Calculations on triclinic Co-Pd-Pt-Ni compound Co$_4$Pd$_3$Pt$_3$Ni$_2$ (P1) with DFT-r2SCAN yield a volume of 13.2 Å³ per atom.
Calculations on rhombohedral YLuO$_3$ (yttrium lutetium oxide) (R$\bar{3}$) with MACE-MPA-0 (machine-learned potential) yield a volume of 14.2 Å³ per atom.
With r2SCAN+D3(BJ)-ATM+SOC, we obtain for tetragonal BaRh$_2$GeP (I4mm) a volume of 20.6 Å³ per atom.
Calculations on tetragonal NbVB (niobium vanadium boride) (I4/mmm) with DFT-PBEsol yield a volume of 11.8 Å³ per atom.